Compound  Space group  Case  Functional  Lattice parameter a [Å]  c [Å]  Average bond length at the dopant site (8 nearest neighbors) [Å]  Volumetric strain based on volume per atom [%]
Zr5FeSb3  P6_3/mcm  Ni_Fe defect, 1/4 substitution  PBEsol  8.539  5.728  2.673  -0.038